{"formula": "La4RhAg3", "sg": "Pmm2", "xc": "BEEF-vdW", "near-Fermi-level density of states (DOS, window half-width ≈ 0.2 eV) [states/eV per atom]": 1.003}
{"formula": "As1 Fe1 Nb1", "sg": "P6̄2m", "xc": "MS1", "remark": "not the ground state; doubtful: it relaxed to a cell whose proportions differ from the given one's by over 8%", "near-Fermi-level density of states (DOS, window half-width ≈ 0.2 eV) [states/eV per atom]": 0.611, "spin polarisation near the Fermi level [%]": 28.71, "largest local magnetic moment (spin contribution) [μB]": 1.845}
{"formula": "Al1 Sc6 Sn1", "sg": "P4/mmm", "xc": "rev-vdW-DF2", "near-Fermi-level density of states (DOS, window half-width ≈ 0.2 eV) [states/eV per atom]": 1.733}
{"formula": "Ag1 Cu2", "sg": "P6₃/mmc", "xc": "DFT (PBEsol)", "near-Fermi-level density of states (DOS, window half-width ≈ 0.2 eV) [states/eV per atom]": 0.278}
{"formula": "alpha-WB", "sg": "I41/amd", "case": "+3% uniaxial strain along [100]", "xc": "r2SCAN+rVV10", "near-Fermi-level density of states (DOS, window half-width ≈ 0.2 eV) [states/eV per atom]": 0.284, "strain energy Es [meV per atom]": 12.06, "stress along the uniaxial loading direction (positive for tension) [GPa]": 12.44}
{"formula": "Ga1 Hf2 Si2", "sg": "Immm", "xc": "DFT (PBEsol)", "near-Fermi-level density of states (DOS, window half-width ≈ 0.2 eV) [states/eV per atom]": 0.414}
{"formula": "Au1 Pt5", "sg": "P4/mmm", "xc": "HSE03", "near-Fermi-level density of states (DOS, window half-width ≈ 0.2 eV) [states/eV per atom]": 1.172, "VRH shear modulus G [GPa]": 41.99, "aggregate Young's modulus Y (VRH) [GPa]": 119.1, "elastic stiffness coefficient c11 [GPa]": 333.4, "elastic stiffness coefficient c12 [GPa]": 185.1, "elastic stiffness coefficient c13 [GPa]": 215.0}
{"formula": "Ni4 U1 Zn1", "sg": "F4̄3m", "case": "+2.4% biaxial strain in the (001) plane, other dimensions held", "xc": "DFT (r2SCAN)", "near-Fermi-level density of states (DOS, window half-width ≈ 0.2 eV) [states/eV per atom]": 1.012, "strain energy Es [meV per atom]": 17.59, "mean biaxial stress (tension positive) [GPa]": 8.731}